At the harmonic transition-state theory on rev-vdW-DF2 level, the dissociation of adsorbed cyclo[CH(SiCl<sub>3</sub>)CHCHCHCH] into adsorbed Cp and SiCl<sub>3</sub> on the Si-terminated (112) surface of tetragonal MoSi<sub>2</sub> (remark: this method missed its lab check on barriers; the saddle is mainly another motion than the bond's breaking) shows a log10(k<sub>f</sub>/s⁻¹) at 200 °C of -3.7, a log10(k<sub>f</sub>/s⁻¹) at 300 °C of -0.7, a log10(k<sub>f</sub>/s⁻¹) at 400 °C of 1.5 and a reactive sticking coefficient at 300 °C (log10) of -3.6.

According to DFT-r2SCAN, an O vacancy in amorphous InGaZnO4 of low density (5.53 g/cm³) (168-atom sample no. 3) (remark: a learned potential made the glass; not checked against measurements) has a mean energy over all O sites relative to the most stable form found, charge +2, each only locally relaxed of 1.70 eV and a standard deviation of the energy over all O sites at charge +2, each only locally relaxed of 0.70 eV.

According to RPBE//rev-vdW-DF2, the reaction Rh(acac)(cod)* + O* → Rh(cyclo[CH2CH2CHCHCH2CHCHCH])(acac)* + OH* on Rh(211) (acac: acetylacetonate, cod: 1,5-cyclooctadiene) (remark: this method puts whole depositions too far uphill) has a ΔE<sub>rxn</sub> (species adsorbed separately) of -1.24 eV.

According to r²SCAN+rVV10, SiCl4 adsorbed on bare bixbyite In2O3(111) (coverage 0.56 per nm², intact) (remark: at best metastable, as a reacted form is lower in r2SCAN+rVV10) has a shortest adsorbate–surface Cl–In distance of 3.10 angstrom and a largest Δd(Si-Cl) on adsorption of 0.016 angstrom.